Formula & Symmetry & Case & Theory & Remark & Result & measured \\
\hline
zinc-blende AlN & - & +3% equibiaxial strain in (001) & HSE & - & calculated electronic band gap 4.3 eV & unstrained AlN (zincblende, F-43m): band gap = 5.34 eV \\
CrPt2Ni & P4/mmm & - & PBEsol+DMFT & - & highest long-lived on-site d-electron moment in the paramagnetic (PM) phase 3.315 μ_B; largest unscreened (instantaneous) d-shell local moment 3.609 μ_B & - \\
Cu2GaInSe2Te2 & Fmm2 & - & GGA-PBEsol & - & formation energy from the elements -0.3 eV atom⁻¹ & - \\
Hg2SSeTe2Zn2 & Cmm2 & - & DFT-LDA & - & volume per atom 27 Å³/atom & - \\
AuInZr & F-43m & - & GGA-PBEsol & - & formation energy from the elements -0.5 eV atom⁻¹ & - \\
chalcopyrite BCuS2 & - & +2.25% equibiaxial strain in (100) & WC & - & strain-induced change in total energy 7.430 meV atom⁻¹; average in-plane stress (tensile positive) 3.914 GPa & - \\
InSb3STe2Se3 & Cm & - & r2SCAN-L & - & harmonic average of the effective mass of holes over crystal directions 0.503 m₀ & - \\
AlCdLa2 & P4/mmm & fixed La2InCd cell & HSE & - & frequency of the lowest Γ-point optical mode (negative values denote imaginary frequencies) 71.12 cm^-1 & - \\
NbTa2W4 & R-3m & - & HSE & doubtful: the average over energy may be far from the value at the Fermi level itself, and can even change the other way & density of states within about 0.2 eV of the Fermi energy 0.544 states/eV per atom & - \\
AgF2Rb & R-3m & - & vdW-DF2 & without LO-TO splitting & highest optical phonon frequency at Γ 439 cm^-1 & - \\
Au2BaSe4Sn & I222 & - & rSCAN & doubtful & electron band mass 0.38 m₀ & - \\
As2CsRbSr2 & P4mm & - & PET-MAD-S 1.6 (machine-learned potential) & - & G_Hill 6.06 GPa; Hill Young's modulus E_H 16.43 GPa; c11 39.16 GPa; c12 3.51 GPa; c13 13.88 GPa; c33 28.58 GPa & - \\